DFT results

DFT-r2SCAN gives BiSc₃B₄O₁₂ [R32, No. 155] a mean Bader charge (Bi) of 2.07 e, a mean Bader charge (Sc) of 2.18 e, a mean Bader charge (B) of 2.42 e and a mean Bader charge (O) of -1.53 e.